DFT results

wurtzite AlN with B on 4.17% of the cation sites, (0001) film at +3% biaxial strain, one quasi-random Al46B2N48 cell by DFT-PBEsol (remark: the same calculation in r2SCAN+rVV10 missed its lab check) -> basal-plane high-frequency permittivity ε<sub>∞</sub>,11, 3 ∥ c 4.69, high-frequency dielectric constant parallel to the c axis 4.86
Mg and Hf co-doped wurtzite AlN (16.7% and 16.7% of cation sites, respectively), zero pressure, one Al<sub>32</sub>Mg<sub>8</sub>Hf<sub>8</sub>N<sub>48</sub> SQS by DFT-PBEsol (remark: the same calculation in r2SCAN+rVV10 missed its lab check) -> basal-plane high-frequency permittivity ε<sub>∞</sub>,11, 3 ∥ c 5.20, high-frequency dielectric constant parallel to the c axis 5.51